First-principles data

harmonic transition-state theory on optB88-vdW//rev-vdW-DF2 predicts that formation of cyclo[C(CH₂CH₃)(O)CCCHCH]* and H* from cyclo[C(CH₂CH₃)(O)CCHCHCH]* on the Ru(10-15) facet (remark: the same calculation in rev-vdW-DF2 missed its lab check on barriers) has a log10(k_1/s⁻¹), forward step, T = 200 °C of 8.7, a log10(k_1/s⁻¹), forward step, T = 300 °C of 9.5, a log10(k_1/s⁻¹), forward step, T = 400 °C of 10.1 and a lg(k_rev/s⁻¹) at 300 °C, site-normalised, unit coverages of 6.8.

harmonic transition-state theory on RPBE//rev-vdW-DF2 gives *MoO₂(C₂H₅)Br → *MoO₂(C₂H₄)Br + *H over Mo(110) a log10(k_1/s⁻¹), forward step, T = 200 °C of 5.1, a log10(k_1/s⁻¹), forward step, T = 300 °C of 6.4, a log10(k_1/s⁻¹), forward step, T = 400 °C of 7.3 and a lg(k_rev/s⁻¹) at 300 °C, site-normalised, unit coverages of 3.1.

harmonic transition-state theory on optB88-vdW//rev-vdW-DF2 gives B–hfac bond cleavage on Rh(111) (BOC(CF₃)(CHC(CF₃)(O))* → hfac* + B*) (hfac: hexafluoroacetylacetonate) (remark: the same calculation in rev-vdW-DF2 missed its lab check on barriers) a log10(k_1/s⁻¹), forward step, T = 200 °C of -3.4, a log10(k_1/s⁻¹), forward step, T = 300 °C of -0.6, a log10(k_1/s⁻¹), forward step, T = 400 °C of 1.4 and a lg(k_rev/s⁻¹) at 300 °C, site-normalised, unit coverages of 7.3.

harmonic transition-state theory on RPBE//rev-vdW-DF2 gives the reaction CH3C(C)NC* → CH3CC* + CN* on Al/Co-terminated CoAl(110) (remark: the program warned about an electronic state) a log10(k_1/s⁻¹), forward step, T = 200 °C of 3.1, a log10(k_1/s⁻¹), forward step, T = 300 °C of 4.8 and a log10(k_1/s⁻¹), forward step, T = 400 °C of 6.0.

harmonic transition-state theory on optB88-vdW//rev-vdW-DF2 gives the reaction Cu(acac)2* → Cu(acac)* + acac* on Al-terminated θ-CuAl2(001) precovered with 3.8 CH3 per nm² (1.83 nm² cell, acac: acetylacetonate) (remark: the same calculation in rev-vdW-DF2 missed its lab check on clean surfaces' barriers; the surface itself rearranges; it may split as it lands; the barrier may be far too high, as the path may not begin at the reactant's lowest pose; the layer rearranges into a higher form than its reference, and a lower one may exist; the search may have missed a lower arrangement of the layer; an earlier saddle may be higher; may be too fast, as any rise to the separated fragments isn't counted) a log10(k_1/s⁻¹), forward step, T = 200 °C of 8.5, a log10(k_1/s⁻¹), forward step, T = 300 °C of 9.3 and a log10(k_1/s⁻¹), forward step, T = 400 °C of 9.9.

harmonic transition-state theory on RPBE//rev-vdW-DF2 gives *ZnCl₂ → *ZnCl + *Cl over Ir(111) a log10(k_1/s⁻¹), forward step, T = 200 °C of 13.0, a log10(k_1/s⁻¹), forward step, T = 300 °C of 13.1, a log10(k_1/s⁻¹), forward step, T = 400 °C of 13.1, a lg(k_rev/s⁻¹) at 300 °C, site-normalised, unit coverages of 9.6 and a log10 of the reactive sticking coefficient at 300 °C of 0.0.

harmonic transition-state theory on r2SCAN+rVV10//rev-vdW-DF2 gives the reaction CHCHCHCC* → CHCHCH* + C2* on Si-terminated hexagonal MoSi2(10-11) (remark: the same calculation in rev-vdW-DF2 missed its lab check on barriers) a log10(k_1/s⁻¹), forward step, T = 200 °C of -11.3, a log10(k_1/s⁻¹), forward step, T = 300 °C of -7.0, a log10(k_1/s⁻¹), forward step, T = 400 °C of -4.0 and a lg(k_rev/s⁻¹) at 300 °C, site-normalised, unit coverages of -2.9.

harmonic transition-state theory on RPBE//rev-vdW-DF2 predicts that the reaction CH3CHCHC* → CH2CHCHC* + H* on N/Ti-terminated TiN(100) has a log10(k_1/s⁻¹), forward step, T = 200 °C of -0.7, a log10(k_1/s⁻¹), forward step, T = 300 °C of 1.5, a log10(k_1/s⁻¹), forward step, T = 400 °C of 3.1 and a lg(k_rev/s⁻¹) at 300 °C, site-normalised, unit coverages of 7.0.

harmonic transition-state theory on r2SCAN+rVV10//rev-vdW-DF2 gives the surface reaction NH₃* + Cl* → NH₂* + HCl* on the Al-terminated Al₃Ta(110) surface (remark: the same calculation in rev-vdW-DF2 missed its lab check on barriers; a lower minimum lies just before the saddle) a log10 of the forward rate constant in s⁻¹ at 200 °C, per site at unit coverages of -2.1, a log10 of the forward rate constant in s⁻¹ at 300 °C, per site at unit coverages of 0.4 and a log10 of the forward rate constant in s⁻¹ at 400 °C, per site at unit coverages of 2.1.

harmonic transition-state theory on r2SCAN+rVV10//rev-vdW-DF2 predicts that bond scission in SiH₄* yielding SiH₃* + H* on Si-terminated CoSi₂(111) after adsorption of an additional 16.1 Si atoms nm⁻² (1.12 nm² cell) (remark: the same calculation in rev-vdW-DF2 missed its lab check on clean surfaces' barriers) has a log10(k_1/s⁻¹), forward step, T = 200 °C of 6.5, a log10(k_1/s⁻¹), forward step, T = 300 °C of 7.3, a log10(k_1/s⁻¹), forward step, T = 400 °C of 7.9, a lg(k_rev/s⁻¹) at 300 °C, site-normalised, unit coverages of -1.5 and a log10 of the reactive sticking coefficient at 300 °C of -4.7.

harmonic transition-state theory on r2SCAN+rVV10//rev-vdW-DF2 gives the elementary step *CuO(Me-amd) → *Cu(Me-amd) + *O over Cu(111) (Me-amd: N,N'-dimethylacetamidinate) (remark: the same calculation in rev-vdW-DF2 missed its lab check on barriers) a log10(k_1/s⁻¹), forward step, T = 200 °C of 3.8, a log10(k_1/s⁻¹), forward step, T = 300 °C of 5.3, a log10(k_1/s⁻¹), forward step, T = 400 °C of 6.4 and a lg(k_rev/s⁻¹) at 300 °C, site-normalised, unit coverages of 10.7.

harmonic transition-state theory on rev-vdW-DF2 gives the reaction Ta(NH)Cl2* → Ta(HCl)NCl* on N-terminated ε-TaN(10-11) (remark: this method missed its lab check on barriers; only an estimate, as no saddle converged; further bonds break past the saddle) a log10(k_1/s⁻¹), forward step, T = 200 °C of -12.8, a log10(k_1/s⁻¹), forward step, T = 300 °C of -8.1, a log10(k_1/s⁻¹), forward step, T = 400 °C of -4.9 and a log10(k_rev/s⁻¹) at 300 °C of 10.7.

harmonic transition-state theory on rev-vdW-DF2 gives the surface reaction Al(CH₃)Br_ads → Al(CH₃)_ads + Br_ads on Al₃Sc(111), Al/Sc termination (remark: this method missed its lab check on barriers) a log10(k_1/s⁻¹), forward step, T = 200 °C of 10.8, a log10(k_1/s⁻¹), forward step, T = 300 °C of 11.1, a log10(k_1/s⁻¹), forward step, T = 400 °C of 11.3 and a lg(k_rev/s⁻¹) at 300 °C, site-normalised, unit coverages of 10.4.

harmonic transition-state theory on rev-vdW-DF2 predicts that the reaction SiHI₃* → SiHI₂* + I* on Ru/Si-terminated CsCl-type RuSi(110) (remark: this method missed its lab check on barriers; it probably has a faster way to split; DFT didn't follow the whole path) has a log10(k_1/s⁻¹), forward step, T = 200 °C of 11.7, a log10(k_1/s⁻¹), forward step, T = 300 °C of 11.8, a log10(k_1/s⁻¹), forward step, T = 400 °C of 11.9, a lg(k_rev/s⁻¹) at 300 °C, site-normalised, unit coverages of -5.3 and a log10 of the reactive sticking coefficient at 300 °C of 0.0.

harmonic transition-state theory on rev-vdW-DF2 predicts that the surface reaction AlHCl₂_ads → AlHCl_ads + Cl_ads on NiAl(110), Al/Ni termination (remark: this method missed its lab check on barriers; no saddle was found on the path) has a log10(k_1/s⁻¹), forward step, T = 200 °C of 8.5, a log10(k_1/s⁻¹), forward step, T = 300 °C of 9.4, a log10(k_1/s⁻¹), forward step, T = 400 °C of 10.1, a lg(k_rev/s⁻¹) at 300 °C, site-normalised, unit coverages of 13.1 and a log10 of the reactive sticking coefficient at 300 °C of 0.0.

harmonic transition-state theory on r2SCAN+rVV10//rev-vdW-DF2 predicts that dissociation of adsorbed SiH₃I into SiH₃* and I* on Si-terminated C54 TiSi₂(111) (remark: the same calculation in rev-vdW-DF2 missed its lab check on barriers; a pose with a barely broken bond is lower; it probably has a faster way to split) has a log10(k_1/s⁻¹), forward step, T = 200 °C of 9.0, a log10(k_1/s⁻¹), forward step, T = 300 °C of 9.5 and a log10(k_1/s⁻¹), forward step, T = 400 °C of 9.9.